The reaction O-Sn(NMe2)3* + O3 → O-Sn(NMe2)2(NMeCH2-OOOH)* (oxidant's insertion; following O-H* + Sn(NMe2)4 → O-Sn(NMe2)3* + HNMe2; the grafted Sn is bonded to one O of the surface) on α-cristobalite SiO2(101) with 4.9 single silanols per nm² (1.63 nm² cell) was studied in rev-vdW-DF2//r2SCAN+rVV10 (remark: not checked against measurements; a higher saddle may lie on the way; a lower path may exist; one determinant describes ozone poorly), where its transition-state energy (relative to the separated reactants) equals -0.51 eV and its reverse barrier (from an intermediate) equals 1.80 eV.

Within ωB97M-V//r2SCAN+rVV10, the reaction [C2H3O2]* + Hf(OtBu)4 → OtBu* + [C2H3O2]Hf(OtBu)3 (Hf(OtBu)4 = tetrakis(tert-butoxo)hafnium) at a full inhibitor layer of acetic acid (bound by AcOH + NH2* → C2H3O2* + NH3; 4.3 per nm²) on amorphous Si3N4 with 4.3 NH2 and 4.3 NH per nm² (1.16 nm² cell) (remark: not checked against measurements; a higher saddle may lie on the way; from a constrained structure, not a true saddle; its edge-sharing tetrahedra may be unusually reactive; one patch of a glass that a learned potential made; the slab has a lower form) is found to have a transition-state energy (relative to the separated reactants) of 1.50 eV.

Within optB88-vdW//r2SCAN+rVV10, the reaction O-[C6H11]* + Ru(EtCp)2 → O-Ru(EtCp)* + [C6H11]EtCp (Ru(EtCp)2 = bis(ethylcyclopentadienyl)ruthenium) at a full inhibitor layer of 3-hexyne (bound by hexyne + H* → C6H11*; 2.5 per nm²), less one molecule per cell, on amorphous HfO2 with 6.7 OH per nm² (1.19 nm² cell) (remark: not checked against measurements; one patch of a glass that a learned potential made) is found to have a transition-state energy (relative to the separated reactants) of 2.03 eV, a reaction energy (from the separated reactants to the adsorbed products) of 1.10 eV and a reaction energy (from the separated reactants to the separated products) of 2.40 eV.

The reaction Ru(tmm)(CO)3 → C7H5O3Ru* + H* (by C-H scission; Ru(tmm)(CO)3 = tricarbonyl(trimethylenemethane)ruthenium) at a full inhibitor layer of aniline (bound by aniline → C6H6N* + ½ H2; 2.0 per nm²), less one molecule per cell, on W (110), bare (1.48 nm² supercell) was studied in rev-vdW-DF2//r2SCAN+rVV10 (remark: not checked against measurements), where its transition-state energy (relative to the separated reactants) equals -5.11 eV, its activation barrier (from the adsorbed state) equals 0.35 eV, its shift of the transition-state energy by the inhibitor (inhibited less uninhibited surface, each at its best site) equals -0.11 eV and its reaction energy (from the separated reactants to the adsorbed products) equals -6.08 eV.

The reaction O-H* + MoO2Cl2 → O-MoO2Cl* + HCl at a full inhibitor layer of (dimethylamino)trimethylsilane (bound by SiMe3(NMe2) + H* → SiC3H9* + C2H7N; 2.7 per nm²) on amorphous Al2O3 with 7.2×10¹⁴ OH/cm² (1.11 nm² supercell) was studied in rev-vdW-DF2//r2SCAN+rVV10 (remark: not checked against measurements; one patch of a glass that a learned potential made; the slab has a lower form), where its transition-state energy (relative to the separated reactants) equals 0.38 eV, its activation barrier (from the adsorbed state) equals 0.89 eV, its reaction energy (from the separated reactants to the adsorbed products) equals 0.30 eV and its reaction energy (from the separated reactants to the separated products) equals 0.19 eV.

Within rev-vdW-DF2//r2SCAN+rVV10, the reaction [C4H9S]* + RuO4 → [C4H9S]ORuO3* at a full inhibitor layer of butanethiol (bound by BuSH → C4H9S* + ½ H2; 5.6 per nm²) on clean (100) surface of TiN (1.78 nm² supercell) (remark: not checked against measurements; the reference layer relaxed to a lower form; the top may be a constrained point on the way into the layer) is found to have a transition-state energy (relative to the separated reactants) of 0.82 eV.

Within rev-vdW-DF2//r2SCAN+rVV10, the reaction HfCl4 → HfCl3* + Cl* at a full inhibitor layer of benzotriazole (bound by benzotriazole → C6H5N3*; 1.9 per nm²) on Ru (0001), bare (1.57 nm² supercell) (remark: not checked against measurements) is found to have a transition-state energy (relative to the separated reactants) of -2.01 eV, an activation barrier (from the adsorbed state) of 0.21 eV, a shift of the transition-state energy by the inhibitor (inhibited less uninhibited surface, each at its best site) of 0.31 eV and a reaction energy (from the separated reactants to the adsorbed products) of -2.09 eV.

Within rev-vdW-DF2//r2SCAN+rVV10, the reaction Mo(NtBu)2(NMe2)2 → Mo(NtBu)(NMe2)2* + NtBu* (Mo(NtBu)2(NMe2)2 = bis(tert-butylimido)bis(dimethylamido)molybdenum) at a full inhibitor layer of bis(dimethylamino)dimethylsilane (bound by SiMe2(NMe2)2 → SiC6H17N2* + ½ H2; 2.0 per nm²), less one molecule per cell, on Mo (110), bare (1.54 nm² supercell) (remark: not checked against measurements; an unconfirmed saddle; the inhibitors move aside, over an unknown barrier) is found to have a transition-state energy (relative to the separated reactants) of -0.93 eV, an activation barrier (from the adsorbed state) of 0.18 eV and a shift of the transition-state energy by the inhibitor (inhibited less uninhibited surface, each at its best site) of 3.27 eV.

Within rev-vdW-DF2//r2SCAN+rVV10, the reaction O-H* + MoCl5 → O-MoCl4* + HCl at a full inhibitor layer of butanethiol (bound by BuSH + OH* → C4H9S* + H2O; 2.7 per nm²), less one molecule per cell, on amorphous TiO2 with 4.1×10¹⁴ OH/cm² (1.46 nm² supercell) (remark: not checked against measurements; from a constrained structure, not a true saddle; one patch of a glass that a learned potential made; the true top may be higher) is found to have a transition-state energy (relative to the separated reactants) of -0.26 eV, an activation barrier (from the adsorbed state) of 1.38 eV and a shift of the transition-state energy by the inhibitor (inhibited less uninhibited surface, each at its best site) of 0.45 eV.